tetragonal Ca₂SrBa₉ (P4/mmm, #123), neutral interstitial O, 24-atom cell, from the pure elements / WC (remark: doubtful: it includes the strain energy of another functional's geometry) / defect formation enthalpy ΔHf: -4.98 eV
Mg3Sn2ZnO6 (Pm), neutral Sn vacancy (site 1 of 2), 24-atom cell, from the pure elements / vdW-DF2 (remark: doubtful: it includes the strain energy of another functional's geometry) / defect formation enthalpy ΔHf: 1.49 eV
orthorhombic SnBa₃S₄ (Pmm2, #25), neutral S-on-Sn antisite defect, 32-atom cell, from the pure elements / HSE06 / defect formation enthalpy ΔHf: 0.17 eV
cubic MoV (Fd3̄m, #227), neutral vanadium vacancy, 32-atom cell, V-rich / OFR2 (remark: doubtful: it includes the strain energy of another functional's geometry) / defect formation enthalpy ΔHf: 3.46 eV